1. elementary step CH3CH(CH3)OH* → CH3CH(CH3)O* + H* on CH2CHCH2-covered Ru(0001) with 2.9 preadsorbed CH2CHCH2 per nm², surface cell area 1.02 nm²: rev-vdW-DF2 (remark: this method missed its lab check on clean surfaces' barriers; any barrier to entering the layer is left out) transition-state level on the energy profile, with the gas-phase reactant as zero -0.22 eV
2. the reaction N2H4* → NH2NH* + H* on Mo(110) precovered with 3.6 PF3 per nm², 1.12 nm² cell: RPBE//rev-vdW-DF2 (remark: the barrier may be too high, as the path starts above the reactants' lowest state; any barrier to entering the layer is left out) transition-state level on the energy profile, with the gas-phase reactant as zero -0.44 eV
3. the reaction Rh(acac)(CO)2* → Rh(CH3C(O)CHC(CH2)O)(CO)2* + H* on Rh(211) precovered with 5.6 Al per nm², 1.78 nm² cell, acac: acetylacetonate: r²SCAN+rVV10//rev-vdW-DF2 (remark: the same calculation in rev-vdW-DF2 missed its lab check on clean surfaces' barriers; the slab's lower magnetic state isn't used) transition-state level on the energy profile, with the gas-phase reactant as zero -4.89 eV
4. the reaction Al(CH3)2Cl* → Al(CH3)2* + Cl* on Al/Co-terminated CoAl(110) precovered with 6.6 CO per nm², 0.91 nm² cell: optB88-vdW//rev-vdW-DF2 (remark: the same calculation in rev-vdW-DF2 missed its lab check on clean surfaces' barriers; any barrier to entering the layer is left out) transition-state level on the energy profile, with the gas-phase reactant as zero -0.48 eV
5. bond cleavage in SiHCl3* giving SiCl3* + H* on Si-terminated C54-TiSi2(111) after preadsorption of 8.8 Br atoms nm⁻², surface cell area 1.36 nm²: optB88-vdW//rev-vdW-DF2 (remark: the same calculation in rev-vdW-DF2 missed its lab check on clean surfaces' barriers; the layer has a lower arrangement that the search missed; the surface itself rearranges; the search may have missed a lower arrangement of the layer; may include a further rebuilding of the surface; the layer is metastable) transition-state level on the energy profile, with the gas-phase reactant as zero 1.17 eV
6. H2* → 2 H* on the (112) facet of tetragonal MoSi2, Si-terminated and precovered with 8.1 Cl per nm², surface cell area 1.24 nm²: rev-vdW-DF2 (remark: this method missed its lab check on clean surfaces' barriers; the layer has a lower arrangement that the search missed; the surface itself rearranges; counts from the reactant's rearranged layer; may include a further rebuilding of the surface; DFT didn't follow the whole path) transition-state level on the energy profile, with the gas-phase reactant as zero 0.79 eV
7. reaction Co(Me-amd)2* → Co(Me-amd)* + Me-amd* on Si-terminated CoSi2(111) precovered with 8.1 Cl per nm², 1.49 nm² cell, Me-amd: N,N'-dimethylacetamidinate: RPBE//rev-vdW-DF2 (remark: the surface itself rearranges; the layer rearranges into a higher form than its reference, and a lower one may exist; only an estimate, as no saddle converged) transition-state level on the energy profile, with the gas-phase reactant as zero 4.12 eV
8. Si2H6* → SiH3SiH2* + H* over RuSi(110) in the CsCl structure type, Ru/Si-terminated, carrying 2.1 TMM/nm², 0.97 nm² cell, tmm: trimethylenemethane: RPBE//rev-vdW-DF2 transition-state level on the energy profile, with the gas-phase reactant as zero -0.74 eV, transition-state energy relative to that on the clean surface, both referenced to the gas phase 0.46 eV
9. cleavage of HCHO* into CH2* and O* on the (111) face of iridium predosed with 2.5 Me-amd per square nanometre, 1.61 nm² cell, Me-amd: N,N'-dimethylacetamidinate: rev-vdW-DF2 (remark: this method missed its lab check on clean surfaces' barriers; any barrier to entering the layer is left out) transition-state level on the energy profile, with the gas-phase reactant as zero -0.02 eV
10. TaI4–I bond-breaking step TaI5* → TaI4* + I* on Si-terminated TaSi2(10-12) with 3.9 N(CH3)2 nm⁻² preadsorbed, surface cell area 1.53 nm²: rev-vdW-DF2 (remark: this method missed its lab check on clean surfaces' barriers; the surface itself rearranges) transition-state level on the energy profile, with the gas-phase reactant as zero -0.39 eV
11. reaction Ni(tmeda)Cl2* → Ni(CH3N(CH2)CH2CH2N(CH3)CH3)Cl2* + H* on Ni/Si-terminated NiSi(111) precovered with 5.2 Cl per nm², 1.54 nm² cell, tmeda: tetramethylethylenediamine: RPBE//rev-vdW-DF2 (remark: the layer rearranges into a higher form than its reference, and a lower one may exist; the search may have missed a lower arrangement of the layer; may be bound too weakly, as this method favours another spin) transition-state level on the energy profile, with the gas-phase reactant as zero 3.25 eV
12. reaction Ni(CO)4* → Ni(CO)3* + CO* on Ni-terminated δ-Ni2Si(100) (axes b < a < c) precovered with 22.9 Ni per nm², surface cell area 1.05 nm²: r²SCAN+rVV10//rev-vdW-DF2 (remark: the same calculation in rev-vdW-DF2 missed its lab check on clean surfaces' barriers; may include the slab's own magnetism; the top lies below the separated reactants or products) transition-state level on the energy profile, with the gas-phase reactant as zero -3.36 eV
13. RuF4–F bond-breaking step RuF5* → RuF4* + F* on Al-terminated RuAl(100) with 4.7 C2H5 nm⁻² preadsorbed, surface cell area 1.07 nm²: RPBE//rev-vdW-DF2 (remark: the layer rearranges into a higher form than its reference, and a lower one may exist) transition-state level on the energy profile, with the gas-phase reactant as zero -5.10 eV, transition-state energy relative to that on the clean surface, both referenced to the gas phase 2.11 eV
14. reaction Si3H8* → SiH3SiH2* + SiH3* on Si-terminated PtSi(011) (axes b < a < c) precovered with 15.8 Si per nm², surface cell area 1.58 nm²: RPBE//rev-vdW-DF2 (remark: the search may have missed a lower arrangement of the layer) transition-state level on the energy profile, with the gas-phase reactant as zero 1.47 eV
15. reaction AlH3(N(CH3)3)* → AlH2(N(CH3)3)* + H* on Al/Ir-terminated IrAl(110) precovered with 15.6 Ir per nm², surface cell area 1.02 nm²: rev-vdW-DF2 (remark: this method missed its lab check on clean surfaces' barriers) transition-state level on the energy profile, with the gas-phase reactant as zero -3.93 eV
16. SiHI2–H bond-breaking step SiH2I2* → SiHI2* + H* on Si-terminated Mo3Si(110) with 3.7 N(CH3)2 nm⁻² preadsorbed, surface cell area 1.35 nm²: rev-vdW-DF2 (remark: this method missed its lab check on clean surfaces' barriers; the layer rearranges into a higher form than its reference, and a lower one may exist; the search may have missed a lower arrangement of the layer; any barrier to entering the layer is left out) transition-state level on the energy profile, with the gas-phase reactant as zero -1.04 eV
17. reaction Rh(CH2CHCH2)(CO)2* → Rh(CH2CHCH2)(CO)* + CO* on Si-terminated MnP-type RhSi(011) (axes b < a < c) precovered with 3.8 N(CH3)2 per nm², surface cell area 1.58 nm²: RPBE//rev-vdW-DF2 transition-state level on the energy profile, with the gas-phase reactant as zero 1.72 eV